Simulation summary

Formula & System & Functional & Remark & Result \\
\hline
interstitial N2 molecule in amorphous In-Ga-Zn oxide (In:Ga:Zn = 2:1:3) & averaged over void-adjacent sites & HSE06 + transition-state theory with r2SCAN prefactors & a learned potential made the glass; not checked against measurements; a lower hop is often missed; one hop doesn't show how mobile it is & log10 of the hop frequency (s⁻¹) of N2 over its lowest migration barrier at 100 °C, q = 0 -11.0; log10 of the hop frequency (s⁻¹) of N2 over its lowest migration barrier at 250 °C, q = 0 -4.2; log10 of the hop frequency (s⁻¹) of N2 over its lowest migration barrier at 400 °C, q = 0 -0.4 \\
O vacancy holding one H in amorphous Ga-Zn oxide (Ga:Zn = 1:5) & mean value over the sites & HSE06 + transition-state theory with r2SCAN prefactors & a learned potential made the glass; not checked against measurements & log10(rate/s⁻¹) at T = 250 °C, hydroxyl formation from H bound to metal, lowest-barrier hop, defect charge +1 0.7 \\
oxygen vacancy in amorphous mixed In–W oxide, metal ratio In:W = 14:1 & mean value over the sites & HISS + transition-state theory with r2SCAN prefactors & a learned potential made the glass; not checked against measurements; leaves out hops that are too fast for the theory, which lowers the mean & log10 of the vacancy jump rate in Hz at 100 °C, lowest-barrier jump, charge state +2 3.9; log10 of the vacancy jump rate in Hz at 250 °C, lowest-barrier jump, charge state +2 6.4; log10 of the vacancy jump rate in Hz at 400 °C, lowest-barrier jump, charge state +2 7.9 \\
H interstitial in 3:2:1 (In:Ga:Zn) amorphous In-Ga-Zn oxide & mean value over the sites & HISS + transition-state theory with r2SCAN prefactors & a learned potential made the glass; not checked against measurements; in r2SCAN it would probably ionise first at some sites & order of magnitude (log10) of the per-second rate of the lowest-barrier H hop among the metals at 100 °C, charge state -1 1.9 \\
single Cl-for-O substitution in an amorphous oxide with cation composition In:Ga:Zn = 3:1:1 & mean value over the sites & HSE06 (relaxed in HSE06) + transition-state theory with r2SCAN prefactors & a learned potential made the glass; not checked against measurements; a lower hop is often missed; one hop doesn't show how mobile it is & log₁₀(k/s⁻¹) for the lowest-barrier Cl hop to another site, q = +1, 100 °C -11.1; log₁₀(k/s⁻¹) for the lowest-barrier Cl hop to another site, q = +1, 250 °C -4.2; log₁₀(k/s⁻¹) for the lowest-barrier Cl hop to another site, q = +1, 400 °C -0.4 \\
O interstitial in 2:1:2 (In:Ga:Zn) amorphous In-Ga-Zn oxide & mean value over the sites & HSE06 + transition-state theory with r2SCAN prefactors & a learned potential made the glass; not checked against measurements; it may sooner change its charge at most sites; a lower hop is often missed & log10 of the O-O bond-switching rate per second to another O pair over the lowest barrier, charge 0, T = 100 °C -5.8; log10 of the O-O bond-switching rate per second to another O pair over the lowest barrier, charge 0, T = 250 °C -0.4; log10 of the O-O bond-switching rate per second to another O pair over the lowest barrier, charge 0, T = 400 °C 2.6 \\
amorphous gallium zinc oxide (Ga:Zn = 1:1 in atomic ratio) with interstitial oxygen & mean value over the sites & r2SCAN + transition-state theory & a learned potential made the glass; not checked against measurements; a lower hop is often missed; leaves out hops that are too fast for the theory, which lowers the mean & log₁₀ of the minimum-barrier hop rate (per s) of the spare O²⁻ ion, charge -2, at 100 °C 1.4; log₁₀ of the minimum-barrier hop rate (per s) of the spare O²⁻ ion, charge -2, at 250 °C 4.7; log₁₀ of the minimum-barrier hop rate (per s) of the spare O²⁻ ion, charge -2, at 400 °C 6.6 \\
interstitial O in amorphous In-Ga-Zn oxide (In:Ga:Zn = 1:1:4) & mean over sites & HSE06 (relaxed in HSE06) + transition-state theory with r2SCAN prefactors & a learned potential made the glass; not checked against measurements; it may sooner change its charge at most sites; a lower hop is often missed & log10 of the O-O bond-switching rate per second to another O pair over the lowest barrier, charge 0, T = 100 °C -5.4; log10 of the O-O bond-switching rate per second to another O pair over the lowest barrier, charge 0, T = 250 °C -0.1; log10 of the O-O bond-switching rate per second to another O pair over the lowest barrier, charge 0, T = 400 °C 2.9 \\